1. MgBeSi2Sb4 (space group I-4): hybrid DFT (HSE06) net moment 0.00 μB per atom
2. ordered Sn0.5Ge0.5Se (space group R3m): vdW-DF-cx net moment 0.00 μB per atom